{"compound": "low quartz (silicon(IV) oxide)", "system": "(V_O + Mg_Si) complex, net spin 0 μB at charge 0 and 1 μB at charge -1, in a metastable form at charge 0", "method": "r²SCAN", "remark": "it has rearranged away from the named sites; such values missed their lab check", "reorganization energy in charge state 0, from the optimized geometry of charge state -1 [eV]": 2.14, "reorganization energy in charge state -1, from the optimized geometry of charge state 0 [eV]": 2.84}
{"compound": "one scandium atom incorporated on the silicon sublattice in the outermost plane of the silicon-terminated (111) face of NiSi2", "method": "rev-vdW-DF2", "height h of Sc above the top atoms of the bare surface [Å]": 0.46, "Sc off-centering distance [Å]": 0.46, "distance from the scandium atom to its nearest nickel neighbor [Å]": 2.55, "distance from the scandium atom to its nearest silicon neighbor [Å]": 2.88, "net Bader charge of Sc [e]": 1.35, "maximum host-atom displacement Δr_max [Å]": 0.05}
{"compound": "diamond (C)", "system": "substitutional manganese impurity, M_tot = 2 μ_B at q = +1, M_tot = 1 μ_B at q = 0", "method": "HISS", "remark": "such values missed their lab check", "vertical luminescence energy for conduction-band electron capture, initial defect charge +1 [eV]": 4.34, "vertical electron photoionization energy of the defect in charge state 0 [eV]": 4.45, "classical (Franck-Condon) emission energy for radiative hole capture at charge 0 [eV]": 1.57, "vertical absorption energy for exciting a valence band electron to the defect at charge +1 [eV]": 1.68}
{"compound": "amorphous Nb2O5 network", "system": "reaction Nb-O + H2S → Nb-SH + H-O of one molecule with one Nb-O bond, at one 2.01 Å bond picked for a low transition state, with the attacked Nb bonded to 5 O, and the leaving O to 2 Nb at an angle of 151° to the bond", "method": "r2SCAN+rVV10", "remark": "this method missed its lab check on reaction energies; a learned potential made the glass; other bonds change too; the search is unsure in glasses with a metal; the attacked bond doesn't fully break", "product-state energy with the free molecule plus empty glass as the zero of energy (negative = more stable) [eV]": -0.52}
{"compound": "a 5-atom Sb cluster on bare InP(110)", "system": "unreacted with the surface", "method": "rev-vdW-DF2", "remark": "the same calculation in r2SCAN+rVV10 missed its lab check; the flat form isn't level", "relative energy of the upright or heaped isomer with respect to the flat-lying isomer [eV]": -0.11}
{"compound": "gas-phase dissociative ionization e⁻ + Rh(dmae) → Rh + dmae⁺ (rearranged) + 2 e⁻", "system": "dmae: 2-dimethylaminoethoxo", "method": "CCSD(T)//ωB97X-D3(BJ)", "remark": "not checked against measurements; a ground state's spin is unsure; an atom's spin-orbit lowering may be too small", "thermodynamic energy threshold E_thr at 0 K [eV]": 8.08}
{"compound": "layer of (100)-oriented o-Hf0.5Zr0.5O2 with an amorphous SiO2 underlayer", "system": "O vacancy with added N (charge +1; 0.6 Å into the orthorhombic Hf0.5Zr0.5O2 from the interface; nearest its centre are N at 0.0 Å, O at 1.5 Å and Zr at 2.0 Å) in a stack", "method": "PBEsol on HSE06 geometries", "remark": "atoms' shifts narrowly missed their lab check; one small model of the interface; the alloy is an ordered stand-in; includes a wider rearrangement of the stack", "initial-state contribution to the defect-induced Hf 4f binding-energy shift of an atom 3.1 Å from the defect's center [eV]": 0.19, "initial-state contribution to the defect-induced Zr 3d binding-energy shift of an atom 3.3 Å from the defect's center [eV]": 0.15}
{"compound": "α-aluminum(III) oxide", "space_group": "R-3c, rhombohedral", "system": "(Cu_i + Mg_Al) complex, charge -1, spin 1/2, about C3 symmetry, nucleus: Mg with 6 O at 1.91 to 2.20 Å, part of the defect, 2.48 Å from the atom with the most spin", "method": "HSE06", "remark": "this charge is never the stable one; the isotropic part lacks core polarization", "²⁵Mg HFC principal component Aii (smallest in magnitude) [MHz]": -0.36, "²⁵Mg HFC principal component Aii (middle in magnitude) [MHz]": -0.36, "magnesium-25 hyperfine interaction along the principal axis of strongest coupling [MHz]": -0.60}
{"compound": "N2O* dissociation to N2* + O* on CH2CHCH2/Ir(111) with 2.9 CH2CHCH2 species/nm²", "system": "1.03 nm² cell", "method": "rev-vdW-DF2", "dTS(N-O), breaking bond [Å]": 1.53, "imaginary frequency of the transition state (magnitude, rigid slab) [cm-1]": 380, "net Bader charge of the adsorbate at the transition state [e]": -0.88, "ZPE difference between transition state and initial state [eV]": -0.03}
{"compound": "unmodified platinum (111)", "system": "ordered monolayer of the thiol C10H5F17S (R-SH → RS* + ½ H2, R = 1H,1H,2H,2H-perfluorodecyl), 3 molecules per nm², 1 per cell", "method": "rev-vdW-DF2", "number of gauche dihedrals in the tail chains [per cell]": 0, "mean number of adsorbate–substrate bonds [per molecule]": 2, "mean S_ads–Pt_surf bond length [Å]": 2.31}
{"compound": "ferroelectric orthorhombic hafnium(IV) oxide", "system": "(H_i + Sr_Hf) complex, charge 0, spin 1/2, about C1 symmetry, nucleus: H with 1 O at 0.97 Å, 1 Sr at 2.41 Å and 1 Hf at 2.48 Å, part of the defect, 3.54 Å from the atom with the most spin", "method": "PBEsol on HSE06 geometries", "remark": "this charge is never the stable one; the electron may be partly the host's own", "isotropic ¹H HFCC a_iso [MHz]": -0.03, "¹H anisotropic hyperfine constant b (A∥ = a + 2b) [MHz]": 1.08, "net spin within the atom's Voronoi cell [electrons]": 0.000}
{"compound": "Pca2₁ Hf0.5Zr0.5O2 with 6.25% Lu on cation sites, compensated by vacancies on 1.56% of O sites", "system": "(001) film at -2% biaxial strain, one quasi-random Hf15Zr15Lu2O63 cell, uniform polarization reversal through the tetragonal structure", "method": "r2SCAN+rVV10", "mean anion travel with respect to the cation sublattice [Å]": 0.563, "average effective charge carried by an anion during switching [e]": -2.03}